DFT-LDA gives In substituting for Pb in PbSnS3 (space group R3m) (under +0.8% of biaxial strain in the (0001) plane (on the ordered crystal's own axes), 14.3% In) a DOS near E_F (about ±0.4 eV) of 0.217 states/eV per atom.

RPBE gives O incorporated on the N sublattice (site 4 of 7) in Hf7ZrCN7 (space group P1, triclinic) (1 in 14) a DOS near E_F (about ±0.4 eV) of 0.233 states/eV per atom.

revPBE predicts that In4NSb3 (space group P-4m2, tetragonal) has a DOS near E_F (about ±0.4 eV) of 0.220 states/eV per atom.

DFT (r2SCAN) gives EuGe2-type barium disilicide a DOS near E_F (about ±0.4 eV) of 0.307 states/eV per atom.

DFT (PBE) predicts that Cr incorporated on the W sublattice in tungsten hafnium oxide (WHfO4) (space group Cmmm, orthorhombic) (1 in 4) (remark: doubtful) has a DOS near E_F (about ±0.4 eV) of 0.468 states/eV per atom and a spin polarisation in the vicinity of the Fermi level of -6.61 %.

r²SCAN+rVV10 gives the (11-20) facet of platinum arsenide (PtAs) (space group P6_3/mmc, hexagonal) (7.8 Å film) (remark: doubtful) a DOS near E_F (about ±0.4 eV) of 0.355 states/eV per atom.

DFT (PBEsol) predicts that Y incorporated on the Ti sublattice (site 3 of 3) in beryllium hafnium titanium silicide (Be4HfTi3Si4) (space group P2/m, monoclinic) (1 in 6) has a DOS near E_F (about ±0.4 eV) of 0.282 states/eV per atom.

r²SCAN+SOC gives a neutral Ti-on-Si antisite (site 2 of 6) in hafnium zirconium titanium silicide (HfZrTi2Si8) (space group Cm, monoclinic) (24-atom cell) a DOS near E_F (about ±0.4 eV) of 0.282 states/eV per atom.

DFT (PBEsol) gives Ce incorporated on the La sublattice in LaRh2B2C (space group I4/mmm, tetragonal) (1 in 5) a DOS near E_F (about ±0.4 eV) of 0.470 states/eV per atom.

PBE+D3(BJ) predicts that intermetallic AlCu (space group P4/mmm, tetragonal) has a DOS near E_F (about ±0.4 eV) of 0.283 states/eV per atom.

DFT (PBEsol) gives Zn incorporated on the B sublattice (next to 4 As) in InB2PAs2 (space group P3m1, trigonal) (1 in 8) a DOS near E_F (about ±0.4 eV) of 0.125 states/eV per atom.

DFT (PBE) gives O substituting for C (site 1 of 3) in SnC (space group P3m1) (1 in 12) a DOS near E_F (about ±0.4 eV) of 0.131 states/eV per atom.

DFT-LDA gives Pt incorporated on the Ni sublattice in nickel cobalt silicide (NiCoSi4) (space group R-3m, rhombohedral) (1 in 4) a DOS near E_F (about ±0.4 eV) of 0.217 states/eV per atom.

DFT (PBEsol) gives palladium (space group Fm-3m, cubic) (remark: doubtful) a DOS near E_F (about ±0.4 eV) of 1.618 states/eV per atom.

DFT (PBEsol) gives spinel CuCrTiS4 (space group Imma, orthorhombic) a DOS near E_F (about ±0.4 eV) of 0.322 states/eV per atom, a spin polarisation in the vicinity of the Fermi level of 30.52 % and a largest local magnetic moment (spin contribution) of 2.660 μ_B.

LAK gives hafnium titanium nitride (Hf3TiN4) (space group Pm-3m, cubic) a DOS near E_F (about ±0.4 eV) of 0.349 states/eV per atom.